Crystal & Space group & Theory & Calculated band gap [eV] \\
\hline
Ba$_{4}$ScPu$_{3}$O$_{12}$ & Im$\bar{3}$m, no. 229 & hybrid DFT (HSE06) & 0.00 \\
K$_{2}$Cr$_{2}$SnS$_{6}$ & C2/m, no. 12 & hybrid DFT (HSE06) & 2.61 \\
gypsum (CaSO$_{4}$·2H$_{2}$O) & - & hybrid DFT (HSE06) & 7.57 \\
Rb3Ca2F7 & I4/mmm & hybrid DFT (HSE06) & 8.21 \\
TaNb$_{2}$VSe$_{8}$ & R3m, no. 160 & hybrid DFT (HSE06) & 0.00 \\
Cs$_{11}$LiMn$_{4}$O$_{16}$ & I$\bar{4}$2m, no. 121 & r2SCAN+U & 2.27 \\
CrHfSe$_{4}$ & C2/m, no. 12 & hybrid DFT (HSE06) & 0.00 \\
K$_{2}$PbSi$_{4}$O$_{10}$ & P$\bar{1}$, no. 2 & DFT (r2SCAN) & 4.33 \\
C$_{3}$HClS$_{3}$ & P2$_{1}$/c, no. 14 & r2SCAN+rVV10 & 2.36 \\
Cs2CeBi2Se6 & No. 12 & r2SCAN+rVV10 & 0.94 \\
Ca$_{4}$RuO$_{6}$ & R$\bar{3}$c, no. 167 & hybrid DFT (HSE06) & 1.92 \\
MnPd$_{5}$Sn & P4/mmm, no. 123 & DFT (r2SCAN) & 0.00 \\
CaPd$_{2}$In & Fm$\bar{3}$m, no. 225 & DFT (r2SCAN) & 0.00 \\
Na$_{3}$LaAc$_{2}$S$_{6}$ & C2/m, no. 12 & hybrid DFT (HSE06) & 3.50 \\
WMo$_{2}$Mn$_{5}$B$_{2}$ & P4/mbm, no. 127 & DFT (r2SCAN) & 0.00 \\
KAuTe$_{2}$ & P4/mbm, no. 127 & hybrid DFT (HSE06) & 1.21 \\
CuHgMnSnSe$_{4}$ & I$\bar{4}$, no. 82 & hybrid DFT (HSE06) & 0.44 \\
KAgPuBr$_{5}$ & C2/c, no. 15 & r2SCAN+U & 1.80 \\
C13H13AgN2O2S & P-1 & hybrid DFT (HSE06) & 3.62 \\
TiNbPdAu & P4mm, no. 99 & DFT (r2SCAN) & 0.00 \\
PbNiO$_{3}$ & R3c, no. 161 & hybrid DFT (HSE06) & 1.03 \\
Cs3NpCl6 & C2/m & hybrid DFT (HSE06) & 3.70 \\
Ge$_{2}$VBr$_{6}$ & C2/m, no. 12 & hybrid DFT (HSE06) & 2.63 \\
Ba$_{8}$Rh$_{3}$RuO$_{16}$ & I4/mmm, no. 139 & hybrid DFT (HSE06) & 0.00 \\
C$_{21}$H$_{14}$F$_{2}$OS & P2$_{1}$, no. 4 & hybrid DFT (HSE06) & 3.38 \\
Rb$_{2}$KUS$_{4}$ & P2/m, no. 10 & hybrid DFT (HSE06) & 2.23 \\
Ba3CaMg & Cmcm & DFT (r2SCAN) & 0.00 \\
C$_{18}$H$_{10}$F$_{12}$I$_{2}$N$_{2}$ & P$\bar{1}$, no. 2 & r2SCAN+rVV10 & 2.84 \\
Np$_{2}$PuScP$_{4}$ & P2/m, no. 10 & hybrid DFT (HSE06) & 0.00 \\
Li$_{2}$AgReCl$_{8}$ & P2/m, no. 10 & hybrid DFT (HSE06) & 0.83 \\
Sr$_{2}$YVO$_{6}$ & C2/m, no. 12 & hybrid DFT (HSE06) & 3.00 \\
Na$_{2}$AgBiBr$_{6}$ & R3, no. 146 & hybrid DFT (HSE06) & 3.27 \\